formula; symmetry; functional; result
ClHIn; I4/mmm, tetragonal; r2SCAN+rVV10 shifted to the HSE06 gap; "long-wavelength index of refraction 2.07; ion-clamped dielectric constant 4.30; n at 589 nm 2.20; birefringence Δn at long wavelengths 0.026; Δn(589 nm) 0.046; reciprocal dispersive power 12"
AlTe; P63/mmc; r2SCAN+rVV10; "Al 3p orbital occupancy per atom 1.9; Te 5s orbital occupancy per atom 1.7; DOS-weighted average of E − E_VBM over occupied Te 5s states -11.54 eV; Te 5p orbital occupancy per atom 4.3; DOS-weighted average of E − E_VBM over occupied Te 5p states -3.05 eV"
Cr2O5; P2_12_12_1, orthorhombic; r2SCAN+U; "mean Cr Bader volume 7.0 Å^3; mean O Bader volume 14.8 Å^3"
Ba2AgZn4Si3; P-4m2; DFT (r2SCAN); "second-order elastic constant C11 109 GPa; second-order elastic constant C12 30.7 GPa; second-order elastic constant C13 50.7 GPa; second-order elastic constant C33 93.1 GPa; second-order elastic constant C44 30.1 GPa; second-order elastic constant C66 31.1 GPa"